Calculated properties

| crystal | case | method | remark | core-level Zr 3d5/2 binding-energy shift (relative to the substrate's own line) [eV] | initial-state part of the Zr 3d5/2 shift (relative to the substrate's own line) [eV] | final-state (screening) part of the Zr 3d5/2 shift (relative to the substrate's own line) [eV] |
|---|---|---|---|---|---|---|
| hydroxylated monoclinic ZrO2(001), with 7.5 bridging OH per nm² | surface Zr atom (bonded to 6 O, and to Cl of the adsorbate; 1.1 Å below the adsorbate-free surface's top heavy atom) beside the adsorbed product of the step O-H* + AlCl3 → O-AlCl2* + HCl, coverage 0.93 per nm² | r²SCAN ΔSCF on r²SCAN+rVV10 geometries | its lab check passed, but had no case like this; the product may have lower forms; less sure for a transition metal in a compound | 0.00 | -0.15 | 0.15 |